r²SCAN+rVV10 gives HfSeS on WS2 an adhesion energy of 15.7 meV Å⁻², an interfacial distance of 3.36 Å and an interface dipole energy of 0.0175 eV. r²SCAN+rVV10 predicts that Pnnm CaCl2(010) on Imma SiB3(010) has a work of interfacial separation of 0.743 J m-2, a shortest nearest-neighbor distance across the interface of 1.98 Å and an interface dipole potential of -1.00 eV. HSE06 + SOC gives an AlxGa1−xN (x = 0.625)/InxAl1−xN (x = 0.0625) heterostructure (substrate: AlN(10−10)) a conduction-band offset (second layer minus the first layer) of 0.119 eV, a calculated band gap E_g of the first layer of 4.71 eV and a calculated band gap E_g of the second layer of 5.04 eV. r²SCAN+rVV10 gives tetragonal TaTe4(100) on B1 MgO(100) (remark: this method failed a lab check: work of separation) a work of interfacial separation of 0.310 J m-2. r²SCAN+rVV10 with HSE06 band edges predicts that spinel ZnRh2O4(100)/rhombohedral CuGaO2(01-12) has a valence-band offset (film minus the substrate) of -0.153 eV and a conduction-band offset (film minus the substrate) of 0.341 eV. r²SCAN+rVV10 gives rhombohedral HgIn(01-12) on hexagonal AlN(11-20) (remark: this method failed a lab check: work of separation) a work of interfacial separation of 0.945 J m-2. r²SCAN+rVV10 gives cubic CaS(100) on cubic Si(110), fit 2 a work of interfacial separation of 0.580 J m-2, a shortest nearest-neighbor distance across the interface of 2.30 Å and an interface dipole potential of -2.32 eV. HSE06 + SOC gives In0.5Ga0.5As0.9375Sb0.0625/GaAs0.0625Sb0.9375 on InP(001) a conduction-band offset (second layer minus the first layer) of 0.822 eV, a valence-band offset (first layer minus the second layer) of -0.697 eV, a calculated band gap E_g of the first layer of 0.562 eV and a calculated band gap E_g of the second layer of 0.688 eV. r²SCAN+rVV10 predicts that hexagonal Zr(10-10) on monoclinic HfO2(10-1) has a shortest nearest-neighbor distance across the interface of 2.14 Å and an interface dipole potential of 0.980 eV. r²SCAN+rVV10 predicts that a WSSe/antimonene heterobilayer has an adhesion energy of 13.7 meV Å⁻², an interfacial distance of 3.73 Å and an interface dipole energy of -0.0406 eV. r²SCAN+rVV10 predicts that hexagonal Ti3Se4(10-10) on hexagonal AlN(11-20) (remark: this method failed a lab check: work of separation) has a work of interfacial separation of 1.22 J m-2. r²SCAN+rVV10 predicts that orthorhombic Ag2BaSnSe4(001) on cubic BeSe(100) has a work of interfacial separation of 0.996 J m-2, a shortest nearest-neighbor distance across the interface of 2.24 Å and an interface dipole potential of -1.16 eV. r²SCAN+rVV10 with HSE06 band edges predicts that Fm-3m PbTe(110) on Ibam Ba2ZnAs2(010) has a valence-band offset (film minus the substrate) of -0.400 eV and a conduction-band offset (film minus the substrate) of -1.13 eV. r²SCAN+rVV10 gives PbCd7Te8 in F-43m a volume of 36.1 A^3/atom. r²SCAN+rVV10 with HSE06 band edges gives cubic SrTiO3(100)/orthorhombic Bi2MoO6(100) a valence-band offset (film minus the substrate) of 0.0528 eV and a conduction-band offset (film minus the substrate) of 0.343 eV. HSE06 + SOC predicts that a Si1−xGex (x = 0.96875)/Si1−xGex (x = 0.5625) heterostructure (substrate: Ge(001)) has a conduction-band offset (second layer minus the first layer) of -0.270 eV, a valence-band offset (first layer minus the second layer) of 0.237 eV, a calculated band gap E_g of the first layer of 0.733 eV and a calculated band gap E_g of the second layer of 0.699 eV. r2SCAN gives LuBO3 in P63/m an incompressibility of 174 GPa. r2SCAN predicts that pyrochlore Tl2Ge2O7 has a volume of 11.1 A^3/atom. r2SCAN gives rutile SnO2 in P42/mnm an incompressibility of 207 GPa. As measured, it has a bulk modulus of 205 GPa. HSE06 gives MgHg2ZnS4 in Pmn2_1 a calculated minimum vertical gap between the valence and conduction bands of 1.90 eV and a calculated band gap with SOC of 1.89 eV. a dielectric-dependent hybrid + SOC gives a PbTiO3/SrHfxTi1−xO3 (x = 0.5) heterostructure (substrate: SrTiO3(001)) (remark: this method failed a lab check: barrier for electrons) a conduction-band offset (second layer minus the first layer) of 0.962 eV. r²SCAN+rVV10 gives face-centered cubic Ag(110) on tetragonal LaCuOS(102) a shortest nearest-neighbor distance across the interface of 2.33 Å and an interface dipole potential of 0.789 eV. r²SCAN+rVV10 predicts that Fm-3m NaBr(100) on Pa-3 RuSe2(100) has a work of interfacial separation of 0.534 J m-2, a shortest nearest-neighbor distance across the interface of 2.88 Å and an interface dipole potential of -0.889 eV. r²SCAN+rVV10 predicts that Fm-3m Ca(100) on Fm-3m CaSe(100) (remark: this method failed a lab check: work of separation) has a work of interfacial separation of 0.491 J m-2. r²SCAN+rVV10 with HSE06 band edges gives cubic InP(110)/post-perovskite CaPtO3(110) a valence-band offset (film minus the substrate) of -0.307 eV and a conduction-band offset (film minus the substrate) of -2.03 eV. r²SCAN+rVV10 with HSE06 band edges gives orthorhombic BaB2Se6(001)/tetragonal SrAu2O4(110) a valence-band offset (film minus the substrate) of 0.353 eV and a conduction-band offset (film minus the substrate) of -0.185 eV. r²SCAN+rVV10 gives Fm-3m Ag(110) on Pm-3m CsBr(110) (remark: this method failed a lab check: work of separation) a work of interfacial separation of 0.435 J m-2. r²SCAN+rVV10 with HSE06 band edges predicts that a face-centered cubic Pt(111) contact on rhombohedral ZnTiO3(10-14) (remark: this method failed a lab check: a barrier's change between two metals on one substrate) has an E_c − E_F at the interface of 1.85 eV and an E_F − E_v at the interface of 2.91 eV. r²SCAN+rVV10 predicts that V(110) on corundum-type Al2O3(11−20) has a film–substrate separation of 1.51 Å. r²SCAN+rVV10 with HSE06 band edges gives tetragonal SnF4(001)/orthorhombic CaSnO3(010) a valence-band offset (film minus the substrate) of -4.50 eV and a conduction-band offset (film minus the substrate) of -3.16 eV. r²SCAN+rVV10 predicts that hexagonal PtSb(10-10) on monoclinic HfO2(10-1) has a shortest nearest-neighbor distance across the interface of 1.98 Å and an interface dipole potential of -0.000575 eV. r²SCAN+rVV10 predicts that cubic LaRu2(110) on monoclinic SrBi2O4(100) has a shortest nearest-neighbor distance across the interface of 2.01 Å and an interface dipole potential of 1.52 eV.